With ωB97M-V//ωB97X-D3(BJ), we obtain for the gas-phase dissociation PH2(hmds)⁻ (in loosely held pieces) → PH2 + hmds⁻ (hmds: bis(trimethylsilyl)amido) (remark: not checked against measurements; the ion is at best metastable) a dissociation energy (T = 0 K) of 0.40 eV. Calculations on a Cl atom (bonded to Si of the surface) of reacted SiHCl3 (split into Cl2HSi (on N and Si) and Cl (on Si)) on adsorbate-free β-Si3N4(0001) (adsorbate coverage of 0.67 per nm²) with HSE06 ΔSCF on r2SCAN+rVV10 geometries (remark: not checked against measurements; the surface is metastable, as it has a lower form; other products may be lower) yield a Cl 2p3/2 XPS chemical shift referenced to the Cl atom bonded to Si in the free SiHCl3 molecule of -1.58 eV. With r2SCAN+rVV10, we obtain for the removal of one surface atom as WO2Cl2(g) on initially bare monoclinic WO3(001), after replacing 1.8 O per nm² by 2 Cl each (1.08 nm² cell) (remark: not checked against measurements; an upper bound) a minimum removal energy over the sites sampled, any ligands coming from the surface of 3.62 eV. Calculations on substitutional zinc (Zn_Hf) near the interface in an amorphous HfO2-on-InGa3Zn2O8 stack, both layers amorphous (layer: amorphous HfO2, distance from interface 1: 1.7 Å, bonded atoms: 6 O) with HSE06 (remark: one site in one model; a metastable level; not converged with the cell's size; this method missed its lab check; includes rebonding) yield a Franck–Condon (vertical) transition level from charge -1 to -2, above Ev of a-InGa3Zn2O8 of 3.71 eV, an ionic relaxation energy in charge state -2 after a vertical transition from charge state -1 of 2.07 eV and a mass-weighted structural difference between the equilibrium geometries in charge states -1 and -2 of 7.8 amu^½ Å. With r2SCAN with HSE06 band edges, we obtain for a titanium atom occupying a magnesium lattice site in normal spinel Al2MgO4 (chemical potentials referenced to the elemental phases) (remark: not checked against measurements) a formation energy for EF in the middle of the band gap of 0.25 eV and a q minimizing the formation energy E_f(q) at EF = Eg/2 above the VBM of 2 e. With HSE06, we obtain for mercury at a substitutional site in diamond-cubic Ge (at the measured lattice, charge 0, spin 1, about C3v symmetry, nucleus: Ge with 3 Ge at 2.43 Å and 1 Hg at 2.50 Å, 2.5 Å from the atom with the most spin) (remark: the ground state is unsure; probably depends on the cell's size; sensitive to the k-mesh) a net spin within the atom's Voronoi cell of 0.006 electrons, a local s-channel spin population (PAW-sphere projection) of -0.003 electrons, a l = 1 component of the spin population in the atom's PAW sphere of -0.001 electrons and an atomic d spin population ρd (PAW sphere) of 0.004 electrons. Calculations on manganese at an interstitial site in monoclinic As2Se3 (#14) with HSE06 (remark: a lower state may be missing; a charge may not be stable; a further charge may be stable; this method missed its lab check) yield a lower end of the stable charge-state range of -3 e. Calculations on the surface reaction AlH3Cl* → AlH2Cl* + H* over θ-CuAl2(101) (Al/Cu termination) with optB88-vdW//rev-vdW-DF2 (remark: the same calculation in rev-vdW-DF2 missed its lab check) yield an ETS − EIS, with the adsorbed reactant as initial state of 0.28 eV. With PBEsol on r2SCAN geometries, we obtain for tantalum diffusion via vacancies in cubic AlRh (#221) (on the Al sublattice, in a pair with one Al vacancy) (remark: not checked against measurements; may not be converged with the cell's size) an Eb(solute–vacancy), with Eb > 0 for attraction of 0.23 eV. With rev-vdW-DF2, we obtain for solid Zr(C12H28N2Si2)2 (C12H28N2Si2 has SMILES C[Si](C)(C)[N-]C1CCCCC1[N-][Si](C)(C)C) (molecules packed in space group P31, Z(primitive) = 3) (remark: this method missed its lab check on differences between like compounds; this functional's sublimation energies depend on the pseudopotentials) an electronic sublimation energy (no vibrational corrections) of 147.3 kJ/mol, an estimated sublimation enthalpy ΔH_sub at 298 K (static ΔE_sub − 2RT) of 142.3 kJ/mol, a negative of the intermolecular contribution to the lattice energy (−U_inter) of 151.0 kJ/mol and an energy change on relaxing an isolated molecule from its crystal geometry of -3.7 kJ/mol. Calculations on a Mo atom (in Cl2Mo; bonded to 2 Cl, and to 3 O of the surface) of the adsorbed product of the step O-H* + (O)2MoCl3* → (O)3MoCl2* + HCl (earlier: MoCl5 binds at O-H and loses Cl as HCl, then the grafted group loses Cl as HCl to another O-H) on amorphous SiO2 surface at a coverage of 4.1 OH per nm² (adsorbate coverage of 0.69 per nm²) with r2SCAN ΔSCF on r2SCAN+rVV10 geometries (remark: not checked against measurements; one small patch, and a learned potential made the glass; the surface is metastable, as it has a lower form; the product may have lower forms; about the mean of a spin-split line; functionals disagree widely; less sure for a transition metal in a compound) yield a Mo 3d5/2 chemical shift relative to Mo bonded to 6 C in gas-phase hexacarbonylmolybdenum(0) of 3.58 eV, an initial-state part of the Mo 3d5/2 shift (relative to Mo bonded to 6 C in gaseous hexacarbonylmolybdenum) of 3.93 eV and a final-state (screening) part of the Mo 3d5/2 shift (relative to Mo bonded to 6 C in gaseous hexacarbonylmolybdenum) of -0.35 eV. Calculations on diffusion of interstitial carbon in hexagonal NbSi2 (#180) (at the highest-energy saddle point for 3D diffusion, C coordinated by 2 Si and 1 Nb) with r2SCAN (remark: rough, from a coarse k-mesh) yield a defect relaxation volume of 8.1 Å3. With RPBE, we obtain for Mo(As) Σ3 (111)/[1-10] symmetric tilt grain boundary, bcc Mo host with As at the boundary (one solute per 0.69 nm² of boundary area) (remark: the same calculation in r2SCAN missed its lab check) an E_seg at the most favorable segregation site, relative to a substitutional site in bulk Mo (negative if bound) of -1.11 eV. Calculations on the reaction Si2H6* → 2 SiH3* on Si-terminated C54-TiSi2(111) precovered with 15.4 F per nm² (in-plane cell area 1.36 nm²) with rev-vdW-DF2 (remark: this method missed its lab check on clean surfaces' barriers; the surface itself rearranges; the layer rearranges into a lower form than its reference; it may split as it lands; the layer has a lower arrangement that the search missed; counts from the reactant's rearranged layer; the top may be too high, as its layer is in a higher form than the reactant's; may include a further rebuilding of the surface; only an estimate, as no saddle converged) yield an ETS − EIS, with the adsorbed reactant as initial state of 3.06 eV. With HSE06 (partly with r2SCAN force constants) + T-matrix and Boltzmann transport, we obtain for a gold atom occupying a zinc lattice site in B4 ZnO (defect charge +1, Au in a relaxed off-site position, scattering by free carriers excluded, 1e20 defects per cm³) (remark: the same calculation in r2SCAN missed its lab check on dopants that give free carriers; the defect's scattering is probably a little low; the longest shear waves are probably too slow) a mode-averaged phonon-defect scattering rate at 0.5 THz with only the interatomic force constants (IFCs) perturbed of 0.025 ns⁻¹ and a mode-averaged phonon-defect scattering rate at 1 THz with only the interatomic force constants (IFCs) perturbed of 0.35 ns⁻¹. Calculations on a complex of a boron atom occupying a silicon lattice site and a phosphorus atom occupying a silicon lattice site in 4H-SiC (4H polytype, charge 0, Cs symmetry, atom: the defect's B, with 4 C as neighbours) with r2SCAN (remark: the defect has a further local mode, which wasn't calculated) yield a highest single-atom vibrational wavenumber with all other atoms frozen of 648 1/cm, a single-atom vibrational frequency along the axis of intermediate stiffness with all other atoms frozen of 626 1/cm and a ν̃_E (softest axis, all other atoms fixed) of 558 1/cm. With ωB97M-V/SMD//B3LYP-D4 with no outer waters, we obtain for the aqueous equilibrium [WO(OH)3(H2O)2] + C6H8O7 ⇌ [WO(C6H6O7)(OH)(H2O)] + 3 H2O (ligand, in any protonation state: citrate) (remark: not checked against measurements, and ωB97M-V/SMD's mean absolute error on binding constants is 9.3 log units) a log10 equilibrium constant (25 °C) of 7.7 and a standard molar Gibbs energy of reaction at 25 °C of -44.2 kJ/mol. With r2SCAN, we obtain for Si on Y's site in cubic Y2O3 (Ia-3) (on the Y site with 6 O neighbours at a mean 2.28 Å, net spin 0 μB at charge -1 and 1 μB at charge -2, in a metastable form at charge -2) (remark: it has rearranged away from the named sites; one charge would lose its carrier to a band; the host also self-traps holes; such energies were too low in their lab check) a vertical emission energy for radiative capture of a hole by the defect in charge state -2 of 3.61 eV. Calculations on a C atom (bonded to 2 O and C, and to O of the surface) of intact adsorbed acetic acid on clean (1-102)-oriented α-Al2O3 surface (adsorbate coverage of 0.82 per nm²) with HSE06 ΔSCF on r2SCAN+rVV10 geometries (remark: not checked against measurements; at best metastable, as a reacted form is lower) yield a C 1s binding energy minus that of C bonded to 2 O and C in gaseous AcOH of -0.34 eV. With rev-vdW-DF2, we obtain for a single N adatom on clean InP(110) (remark: not checked against measurements; a lower site may have been missed; the adatom is metastable, as it's lower once it enters or rearranges the surface) an Ead, free-atom reference (negative for exothermic adsorption) of -3.322 eV. Calculations on vacancy-assisted diffusion of substitutional fluorine on oxygen sites in cubic Sc2O3 (#206) (path: the lowest for long-range travel, charge +3) with r2SCAN (remark: the pair may not be bound; a rival form or path lies close; not checked against measurements) yield a lowest principal component of the activation elastic dipole tensor, transition state minus the orientation average of the ground state (positive if the crystal expands) of 0.3 eV, a middle eigenvalue of ΔP = P_saddle − ⟨P_ground state⟩, with ⟨ ⟩ the average over orientations (positive for lattice expansion) of 4.2 eV and a max. principal value of the migration dipole tensor, transition state minus orientational average of the ground state (> 0 for expansion) of 7.3 eV. Calculations on wurtzite GaN with Lu on 33.3% of the cation sites ((0001) film at +2% biaxial strain, one quasi-random Ga32Lu16N48 cell) with LDA (remark: not checked against measurements) yield an a-axis lattice constant of 3.394 Å and a lattice constant c of 5.097 Å. With HSE06, we obtain for interstitial C near the interface of amorphous Al2O3 on amorphous InGaZn4O7 (5.5 Å into the amorphous Al2O3 from interface 2, bonded to 1 Al + 2 O at charge +2, Fermi level at the VBM of amorphous InGaZn4O7, against graphite) (remark: one site in one model; not converged with the cell's size; not checked against measurements) a formation energy of the +2 charge state of -2.71 eV. Calculations on the etch step *GeF + *O + HF(g) + HF(g) → *GeF-F + *O-H + HF(g) (HF splitting its H-F bond over GeF and O, with a second HF as the proton's relay) on rutile GeO2(110) fluorinated to 5.6 terminal F and 5.6 bridging F per nm² (simulation cell of 1.07 nm²) with HSE06-D3(BJ)//r2SCAN+rVV10 (remark: sensitive to the slab's thickness) yield a calculated band gap of the thin slab before the reaction step, including surface states of 4.05 eV, an E_HOMO (slab, before reaction, vs. vacuum) of -10.79 eV and an energy of the lowest unoccupied state of the initial slab, referenced to vacuum of -6.74 eV.